ZrSi2 [P6/mmm, no. 191] by HSE12s -> calculated bandgap energy 0.0 eV; vs observed: ZrSi2 (Cmcm): band gap = 0 eV (metallic, no gap)
Al3AsSb2 [P3m1, no. 156], biaxially strained by -1.6% in the (0001) plane by DFT (LDA) -> calculated bandgap energy 0.5 eV